Calculated properties

The reaction H2 → H* + H* on bare Cu(110) surface (1.08 nm² surface unit cell) was studied in r2SCAN+rVV10 (remark: this method missed its lab check on barriers), where its transition-state energy relative to the adsorbed state equals 0.45 eV and its ETS relative to the separated reactants equals 0.28 eV.
Within rev-vdW-DF2//r2SCAN+rVV10, the reaction C8H11O2Si* + H* → C6H6 + C2H6O2Si* at a full inhibitor layer of trimethoxy(phenyl)silane (bound by SiPh(OMe)3 + H* → SiC8H11O2* + CH4O; 2.1 per nm²) on amorphous SiO2 with 4.1 OH per nm² (1.45 nm² cell) (remark: r2SCAN+rVV10 missed its lab check on layers' densities and losses; one patch of a glass that a learned potential made; the slab has a lower form) is found to have an energy barrier of 1.67 eV, an energy of reaction to the adsorbed products of -0.86 eV, a ΔE_rxn to the separated products of -0.43 eV and a byproduct desorption energy, E_des of 0.43 eV.
Within RPBE//r2SCAN+rVV10, the etch step (*Si)2SiCl2 + Cl2(g) → (*Si)SiCl3 + *SiCl (Cl2 breaking the Si-Si back bond; once the site has reacted with 1 Cl2) on (2×1) Si(100) with Cl on every dimer atom, one each (surface unit cell of 1.18 nm²) (remark: r2SCAN+rVV10 missed its lab check on barriers; a lower path may exist; includes the strain of a crowded layer) is found to have an intrinsic barrier from the adsorbed state of 1.16 eV, a transition state energy with respect to the separated reactants of 1.30 eV, a reverse activation energy of 2.78 eV and a maximum energy climb along the reaction path, from any state to a later one of 1.30 eV.
The reaction Hf(OtBu)4 → Hf(OtBu)3* + OtBu* (Hf(OtBu)4 = tetrakis(tert-butoxo)hafnium) on bare TiSi2 (C54) (001) (1.57 nm² surface unit cell) was studied in rev-vdW-DF2//r2SCAN+rVV10 (remark: r2SCAN+rVV10 missed its lab check on barriers; the saddle may be that of another motion; the slab has a lower form), where its transition-state energy relative to the adsorbed state equals 0.69 eV and its ETS relative to the separated reactants equals -2.51 eV.
Within rev-vdW-DF2//r2SCAN+rVV10, the reaction AlMe2(OiPr) → AlMe(OiPr)* + Me* (dissociative adsorption) on bare Mo(110) surface (surface cell area 1.12 nm²) (remark: r2SCAN+rVV10 missed its lab check on barriers; a higher saddle may lie on the way; the saddle covers only a later part of the step) is found to have an Ea from the start of the path of 0.07 eV, an ETS relative to separated reactants of -2.61 eV and a reverse activation energy of 0.27 eV.
Within optB88-vdW//r2SCAN+rVV10, the reaction Ta(NMe2)5 → Ta(NMe2)4* + NMe2* (with one of the surface's OH pulled off it and onto the Ta, so that the unit has no bond to the surface; Ta(NMe2)5 = pentakis(dimethylamido)tantalum) on amorphous HfO2 with 6.7 OH/nm² (1.19 nm² surface unit cell) (remark: r2SCAN+rVV10 missed its lab check on barriers; a lower, reacted state exists; one patch of a glass that a learned potential made) is found to have a transition-state energy relative to the adsorbed state of 1.05 eV.
Within HSE06-D3(BJ)//r2SCAN+rVV10, the reaction Ru(CO)3(tmm·H)* + H2 → Ru(CO)2(tmm·H)(H2)* + CO on surface product of Ru(tmm)(CO)3 + O-H* → O-Ru(CO)3(tmm·H)* on a-Al2O3 with 7.2 OH sites per square nanometer (1.11 nm² surface unit cell) (remark: not checked against measurements; a higher saddle may lie on the way; a lower path may exist; one patch of a glass that a learned potential made; the ligand could probably leave far faster unaided; the precursor's own reaction is doubtful; the saddle covers only part of the step; the saddle may be that of another motion; the slab has a lower form) is found to have a transition-state energy relative to the adsorbed state of 1.39 eV and an ETS relative to the separated reactants of 1.25 eV.
Within HSE06-D3(BJ)//r2SCAN+rVV10, the reaction SiH4(g) → SiH3* + H* (dissociative adsorption) at the two atoms of one dimer (bare Ge and bare Ge) on adsorbate-free Ge(001)-(2×1) strained biaxially by −3.0% in the surface plane (surface cell area 2.41 nm²) (remark: r2SCAN+rVV10 missed its lab check on barriers) is found to have a forward reaction barrier from the adsorbed state of 0.69 eV, an ETS relative to separated reactants of 0.26 eV, a reverse activation energy of 1.85 eV and an overall barrier height, largest energy difference between any state and a later, higher one of 0.69 eV.
The reaction Ge-H* + SiHCl3 → Ge-SiHCl2* + HCl on dimerized (100) face of Si0.5Ge0.5 (2×1 reconstruction, every dimer atom singly H-terminated) (1.22 nm² surface unit cell) was studied in HSE06-D3(BJ)//r2SCAN+rVV10 (remark: r2SCAN+rVV10 missed its lab check on barriers; one random arrangement of the alloy; other bonds change too), where its transition-state energy relative to the adsorbed state equals 1.76 eV and its ETS relative to the separated reactants equals 1.27 eV.
Within ωB97M-V//r2SCAN+rVV10 with a CCSD(T) cluster correction, the reaction N-H* + ZrCl4 → N-ZrCl3* + HCl (first ligand exchange) on β-Si3N4(0001) with 6.0 surface NH2 and 6.0 surface NH species per square nanometre (surface cell area 1.50 nm²) (remark: r2SCAN+rVV10 missed its lab check on barriers; a higher saddle may lie on the way; other bonds change too) is found to have a forward reaction barrier from the adsorbed state of 0.90 eV and a max(Ej − Ei) over all states i and later states j of the reaction path, including the desorbed state of 1.11 eV.
The reaction EtOH → C2H5O* + H* (by C-H scission, with the H going to the surface's N; EtOH = ethanol) on clean (100) surface of TiN (1.16 nm² surface unit cell) was studied in r2SCAN+rVV10 (remark: this method missed its lab check on barriers), where its transition-state energy relative to the adsorbed state equals 1.23 eV and its ETS relative to the separated reactants equals 0.33 eV.
The reaction N-H* + SiMe2(NMe2)2 → N-SiMe2(NMe2)* + HNMe2 (SiMe2(NMe2)2 = bis(dimethylamino)dimethylsilane) on AlN(0001), with NH2 on three in four of the top Al atoms and NH3 on the rest (1.00 nm² cell) was studied in rev-vdW-DF2//r2SCAN+rVV10 (remark: r2SCAN+rVV10 missed its lab check on barriers; the polar slab has an unscreened field), where its transition-state energy relative to the adsorbed state equals 2.46 eV and its ETS relative to the separated reactants equals 1.95 eV.
Within RPBE//r2SCAN+rVV10, the etch step HF(g) → F (on 3 Re) + H (on 3 Re) (HF breaking its H-F bond) on bare Re(0001) surface (surface unit cell of 1.05 nm²) (remark: not checked against measurements) is found to have an intrinsic barrier from the adsorbed state of 0.33 eV, a transition state energy with respect to the separated reactants of 0.38 eV, a reverse activation energy of 1.07 eV and a maximum energy climb along the reaction path, from any state to a later one of 0.38 eV.
The reaction C3H9Si* + H2 → C3H10Si + H* at a full inhibitor layer of (dimethylamino)trimethylsilane (bound by SiMe3(NMe2) + H* → SiC3H9* + C2H7N; 3.0 per nm²) on hydroxylated m-ZrO2(-111) slab carrying 4.5 bridging OH per nm² (1.33 nm² surface unit cell) was studied in HSE06-D3(BJ)//r2SCAN+rVV10 (remark: r2SCAN+rVV10 missed its lab check on layers' densities and losses), where its transition-state energy relative to the adsorbed state equals 2.06 eV, its ETS relative to the separated reactants equals 2.00 eV, its reaction energy from the separated reactants to the adsorbed products equals 0.86 eV, its net reaction energy with reactants and products at infinite separation equals 1.65 eV and its byproduct desorption energy, E_des equals 0.79 eV.
The reaction O-H* + HfCpCl3 → O-HfCl3* + CpH (HfCpCl3 = trichloro(cyclopentadienyl)hafnium) on amorphous Ta2O5 with 4.7 OH/nm² (1.27 nm² surface unit cell) was studied in r2SCAN+rVV10 (remark: this method missed its lab check on barriers; includes a surface proton's move; one patch of a glass that a learned potential made; other bonds change too; the slab has a lower form), where its transition-state energy relative to the adsorbed state equals 1.36 eV.
The reaction EtOH → OEt* + H* (by O-H scission; EtOH = ethanol) on bare Pt(111) surface (1.07 nm² surface unit cell) was studied in rev-vdW-DF2//r2SCAN+rVV10 (remark: r2SCAN+rVV10 missed its lab check on barriers; its electronic state is in doubt), where its transition-state energy relative to the adsorbed state equals 0.82 eV and its ETS relative to the separated reactants equals 0.18 eV.